Calculations on an O atom (bonded to 2 In and 1 Ga; 3.22 Å from the defect) at an O vacancy (charge 0; the missing O was bonded to 2 In and 1 Ga; nearest metals Ga at 1.7 Å, In at 1.9 Å, In at 2.7 Å, In at 3.5 Å and In at 3.6 Å) in amorphous InGaZnO4 with HSE06 on r2SCAN geometries (remark: such values missed their lab check; a learned potential made the glass) yield a ¹⁷O NMR quadrupolar coupling parameter C_Q of 5.79 MHz.